Compound & Space group & Case & Theory & Result \\
\hline
Cu$_3$SbSe$_4$ & I$\bar{4}$2m & point defect Pd$_\text{Sb}$, substitution level 1/4 & LDA & density of states within about 0.4 eV of the Fermi level 0.466 states/eV per atom \\
Zr$_3$NbGa$_2$C$_2$ (11$\bar{2}$0) & P3m1 & 8.1 Å slab & PET-OMAD-S (machine-learned potential) & surface energy 2.11 J/m² \\
V$_3$W & P4/mmm & point defect Mo$_\text{W}$, substitution level 1/8 & HSE06 & density of states within about 0.4 eV of the Fermi level 1.057 states/eV per atom \\
FePd2Ni5 & I4/mmm & (100) surface, 9.1 Å film & PBEsol & net magnetic moment 0.87 μB per atom \\